{"formula": "dried a-SiO₂ with strained, exposed Si sites and 1.4 free OH/nm²", "case": "tricarbonyl(trimethylenemethane)ruthenium adsorbed on a full inhibitor layer of (dimethylamino)trimethylsilane (bound by SiMe3(NMe2) → SiC3H9* + C2H6N*; 0.7 per nm²), cell footprint 1.45 nm²", "xc": "optB88-vdW//r2SCAN+rVV10", "remark": "not checked against measurements; one patch of a glass that a learned potential made; the slab has a lower form", "E_ads of the molecule (negative = bound) [eV]": -0.94}
{"formula": "bare cubic TaN(100), distorted", "case": "HfCl4 adsorbed on a full inhibitor layer of ethanol (bound by EtOH → C2H5O* + ½ H2; 7.8 per nm²), 1.54 nm² cell", "xc": "optB88-vdW//r2SCAN+rVV10", "remark": "not checked against measurements; its electronic state is in doubt; the ideal slab's distortion is peculiar to this cell", "E_ads of the molecule (negative = bound) [eV]": -0.48}